* α-cristobalite SiO2(101) with 4.9 single silanols per nm², band of the bend of CH bonded to two C and Ru (the 5th highest in wavenumber of 6 such; 2 modes per cell) at the reacting site before the step O-Ru(C5H5)(CO)2* + H2O → O-Ru(OH)(CO)2* + CpH (earlier: RuCpEt(CO)2 binds at O-H and loses Et as C2H6), 1.6 nm² cell: rev-vdW-DF2 (remark: not checked against measurements) IR intensity per cell with the field normal to the surface 3.0 km/mol